DFT results

Q: What does rev-vdW-DF2 give for GaSiS (R-3m)?
A: The mean atomic volume is 21.7 Å^3/atom.

Q: What does r²SCAN give for Au₂Pd₂SnSb (No. 160) (on the lattice of Au2In2SnSb)?
A: The c-axis resistivity–mean free path product is 24.63 10⁻¹⁶ Ω m².

Q: What does r²SCAN+D3(BJ)-ATM give for Hg₃In₃As₂PSe₃ (No. 8) (+4.5% biaxial strain in the (010) plane, other dimensions held)?
A: The total energy per atom referenced to zero strain is 42.42 meV per atom and the average in-plane stress (tensile positive) is 4.877 GPa.

Task: estimate the r²SCAN+D3(BJ)+SOC result for HfZnBi (I4/mmm).
Answer: mean atomic volume 21.9 Å^3/atom

Task: estimate the r²SCAN result for NbW₂S₄ (No. 12).
Answer: average distance from the Nb site to its 6 nearest neighbors 2.521 Å

Task: estimate the DFT-LDA result for RbZnP (No. 194).
Answer: theoretical E_gap 0.51 eV

Task: estimate the HSEsol result for TaTi₂SiC₄ (No. 156).
Answer: bulk elastic modulus 205 GPa

Task: estimate the HSE result for ScInS₂ (No. 194) (-4.5% biaxial strain in the (0001) plane) (remark: without LO-TO splitting).
Answer: highest optical phonon frequency at Γ 414 cm-1

Q: What does r²SCAN give for TaVCSi (No. 164)?
A: The electrical resistivity at 300 K is 22.5 μΩ-cm.

Task: estimate the GGA-PBEsol result for InGa₃Sb₂ (No. 164).
Answer: bulk elastic modulus 47 GPa

Task: estimate the r²SCAN+D3(BJ) result for Ca₂YS₃ (No. 164) (-1.5% uniaxial strain along [0001]).
Answer: electronic density of states near the Fermi level (within about 0.2 eV) 0.218 states/eV per atom, total energy per atom referenced to zero strain 1.557 meV per atom and uniaxial stress (tension positive) -1.499 GPa

Task: estimate the HSE result for CaMgSeS (No. 38) (-1.2% uniaxial strain along [010]).
Answer: maximum distance from Ca to its first-shell neighbors 3.049 Å and mean transverse normal strain 0.271 %

Q: What does HSE give for In₃SbSe₂ (No. 139) (+2.4% uniaxial strain along [110], other dimensions held)?
A: The theoretical E_gap is 0.00 eV.

Q: What does r²SCAN give for SnGeSe4 (C2)?
A: The mean atomic volume is 30.4 Å^3/atom.

Q: What does PET-OMat-S (machine-learned potential) give for BaSc₂Ag₃ (No. 123)?
A: The enthalpy of formation is -0.21 eV per atom.

Q: What does DFT-LDA give for SrPbSSe (R3m)?
A: The mean atomic volume is 26.9 Å^3/atom.

Q: What does r²SCAN+SOC give for Mg₃Cu₃S₄Te₂ (No. 156)?
A: The electronic density of states near the Fermi level (within about 0.4 eV) is 0.574 states/eV per atom.

Q: What does r²SCAN give for Au₂GeSe₂Te (No. 44)?
A: The lowest ω_opt(Γ) (< 0 if imaginary) is -28.43 cm-1.

Task: estimate the MACE-MPA-0 (machine-learned potential) result for Ba₂IrZnO₆ (No. 225) (at 3 GPa) (remark: not the ground state; without LO-TO splitting).
Answer: highest optical phonon frequency at Γ 676 cm-1

Task: estimate the HSE result for GeHf3C3Sn (Amm2).
Answer: mean atomic volume 18.6 Å^3/atom

Task: estimate the GGA-PBEsol result for TiGe₃C₄ (No. 160).
Answer: bulk elastic modulus 178 GPa

Task: estimate the HSE result for CaScZn₄ (No. 47) (-1% biaxial strain in the (001) plane).
Answer: mean atomic volume 19.2 Å^3/atom

Task: estimate the r²SCAN result for NbAuAl (No. 187).
Answer: phonon resistivity ρ_ph perpendicular to c at room temperature 63.60 μΩ-cm, c-axis electron-phonon resistivity at room temperature 90.81 μΩ-cm, λ 0.564 and electron mean free path at room temperature 2.716 nm

Q: What does SOGGA11 give for YNiP2 (I-4m2)?
A: The electronic density of states near the Fermi level (within about 0.2 eV) is 0.344 states/eV per atom, the mean Fermi speed is 5.672 10⁵ m/s, the ħω_p (directional average) is 4.218 eV, the free-carrier plasma energy in the ab plane is 4.168 eV, the intraband plasma frequency ω_p (E ∥ c) is 4.315 eV and the ρ × λ (directional average) is 16.50 10⁻¹⁶ Ω m².

Task: estimate the DFT-LDA result for KBa2ReO6 (Fm-3m).
Answer: theoretical E_gap 1.90 eV

Q: What does r²SCAN give for Al₄P₃As (No. 115) (-1.6% uniaxial strain along [100])?
A: The total energy per atom referenced to zero strain is 2.308 meV per atom and the uniaxial stress (tension positive) is -2.201 GPa.

Task: estimate the r²SCAN result for MgSc₂CAs (No. 123).
Answer: c-axis resistivity–mean free path product 17.94 10⁻¹⁶ Ω m²

Q: What does PBEsol+SOC give for MnFe2ZnN (P4/mmm) (+1% biaxial strain in the (110) plane)?
A: The theoretical E_gap is 0.00 eV.

Q: What does SCAN give for GePb₃C₃Sn (No. 38) (remark: doubtful: it includes the strain energy of another functional's geometry)?
A: The enthalpy of formation is 1.19 eV per atom.

Task: estimate the rMGGAC result for BeCdGe2As4 (I-4).
Answer: average electron effective mass 0.24 mₑ

Q: What does r²SCAN+rVV10 give for Pb₄SnSTe₄ (No. 166) (+2% biaxial strain in the (10-10) plane)?
A: The total energy per atom referenced to zero strain is 5.939 meV per atom and the average in-plane stress (tensile positive) is 1.456 GPa.

Q: What does GGA-PBEsol give for CaSb (P63/mmc)?
A: The mean atomic volume is 31.5 Å^3/atom.